Computed values

- Dion–Jacobson Nb2LaRbO7 [Imma, No. 74], n-type conduction: HSE06 with spin–orbit coupling Seebeck coefficient S at T = 600 K and doping concentration 1e+18 cm⁻³ -604 μV/K, Seebeck coefficient S at T = 600 K and doping concentration 1e+19 cm⁻³ -406 μV/K, Seebeck coefficient S at T = 600 K and doping concentration 1e+20 cm⁻³ -209 μV/K, Seebeck coefficient S at T = 600 K and doping concentration 1e+21 cm⁻³ -43 μV/K